First-principles data

Si-site Pb at a perfect (undissociated) screw dislocation in Si (silicon) (space group Fd3̄m) (Burgers vector 1/2⟨110⟩, line along ⟨110⟩, core structure: glide set, reconstructed with a double period, one defect per 15.4 Å of line) was studied in DFT (r2SCAN), where its nearest-neighbor distance of Pb in bulk, q = 0 equals 2.58 Å, its Lowdin charge of Pb, bulk defect in charge state 0 equals 0.08 e and its bulk defect relaxation volume (q = 0) equals 14.3 Å^3.